HSE03 predicts that K2Na2HgAs2 (space group R-3m, #166) has a calculated band gap of 1.14 eV.
MS-B86bl gives NbNi2Zn3 (space group P4/mmm) a density of states within about 0.4 eV of the Fermi level of 0.534 states/eV per atom.
vdW-DF3-opt1 gives a (100) thin film of Rb2NbO3F (~10 Å thick, outermost Rb replaced by Cs) an electron affinity of 3.34 eV.
GGA-PBEsol predicts that Ni6AuAg3Sn2 (space group P3m1, #156) (remark: doubtful) has a density of states within about 0.4 eV of the Fermi level of 0.891 states/eV per atom.
r²SCAN gives the (10-11) surface of SrMg2Cu2Sn2 (space group R-3m) (11.5 Å film) a mean distance to the nearest neighbour of 2.764 Å, a distance between the film's outermost nuclei of 10.69 Å and a shortest distance between two atoms of 2.501 Å.
MGGAC gives a SrGeV2O8(100) slab (space group C2/m, #12) (12.6 Å thick film) an electron affinity of 5.33 eV.
GGA-PBEsol gives a Li dopant on an Ag site (Li_{Ag}) (14-fold site) in La4PdAg3 (space group P4/mmm, #123) (substitution level 1/12) a substitution energy of 0.57 eV.
PBEsol+DMFT gives an Au dopant on a Cu site (Au_{Cu}) in CuAsO4 (space group I-4, #82) (substitution level 1/4) a largest lasting moment of a d shell in the paramagnet of 0.030 μB and a largest instantaneous moment of a d shell of 0.826 μB.
LDA gives SrSbO3 (space group R3, #146) an electron effective mass of 1.14 m_e.
SOGGA predicts that a SmCo2Si2(101) slab (space group I4/mmm, #139) (3.6 Å thick film) has a work function of 4.66 eV.
GGA-PBEsol gives a ZrPdIn2(110) slab (space group P4/mmm, #123) (9.1 Å thick film) a surface energy of 1.26 J/m2.
r²SCAN predicts that a Sr2AsI(11-20) slab (space group R-3m, #166) (13.7 Å thick film) has a surface energy of 0.68 J/m2.
GGA-PBEsol predicts that a neutral Cu interstitial in Gd6BiO12 (space group R-3) (38-atom cell, from the pure elements) has a formation energy of -0.64 eV.
r2SCAN+SOC gives a BaCa(100) slab (space group P4/nmm, #129) (7.0 Å thick film) (remark: doubtful: it includes the strain energy of another functional's geometry) a surface energy of 0.41 J/m2.
optB88-vdW predicts that a Se dopant on a Sb site (Se_{Sb}) (site 1 of 6) in In5Al3As2Sb6 (space group Pm, #6) (substitution level 1/12) (remark: doubtful: it includes the strain energy of another functional's geometry) has a substitution energy of -0.43 eV.
N12 predicts that an Y2PdGa(110) slab (space group P4/mmm, #123) (7.4 Å thick film) (remark: doubtful) has a density of states within about 0.2 eV of the Fermi level of 0.953 states/eV per atom.
MS-B86bl gives GeBiTe3 (space group P21/m) a density of states within about 0.2 eV of the Fermi level of 0.510 states/eV per atom.
HISS+SOC gives a PbClI(100) slab (space group P4/nmm, #129) (9.5 Å thick film) a calculated smallest direct gap of 2.935 eV.
r2SCAN+rVV10 predicts that a MgCdSSe(100) slab (space group Pmn21, #31) (8.3 Å thick film) has an ionization potential of 6.38 eV.
HSE gives a W dopant on a Si site (W_{Si}) in MgCu2SiSe4 (space group Pmn21, #31) (x_W = 25%) a calculated widest gap near the Fermi level of 1.543 eV, a calculated gap between filled and empty levels of 1.543 eV, a net spin moment of the cell of 2 μB and a largest spin moment on one atom of 1.299 μB.
HSE predicts that GdPd2SiGe (space group Cmcm, #63) has a magnetic moment of 1.43 μB/atom.
mTASK predicts that In substituting for Al (site 2 of 4) in NiCu5Al4 (space group P3m1) (8.33% In) has a density of states within about 0.4 eV of the Fermi level of 0.418 states/eV per atom, a spin polarisation near the Fermi level of -30.50 % and a largest spin moment on one atom of 0.697 μB.
HSE predicts that the (10-10) surface of SrMgAg2In2 (space group P-3m1) (12.3 Å film) (remark: doubtful: it includes the strain energy of another functional's geometry) has a surface energy of 0.88 J/m2.
PET-OMat-S (machine-learned potential) predicts that a TiTaMn(100) slab (space group I4mm, #107) (10.6 Å thick film) has a surface energy of 2.45 J/m2.